Calculated properties

Task: estimate the r2SCAN meta-GGA result for Sr2ZrSnO6 (P21/c).
Answer: pressure derivative of the band gap 52.0 meV/GPa, theoretical ∂E_g/∂(ln V) -8.45 eV, theoretical volume deformation potential of the minimum direct band gap -8.74 eV and bulk modulus B 163 GPa

Q: What does r2SCAN meta-GGA give for Sr2ScO3Cl (P4/nmm)?
A: The pressure derivative of the band gap is 55.7 meV/GPa, the theoretical ∂E_g/∂(ln V) is -4.27 eV, the theoretical volume deformation potential of the minimum direct band gap is -3.81 eV and the bulk modulus B is 76.7 GPa.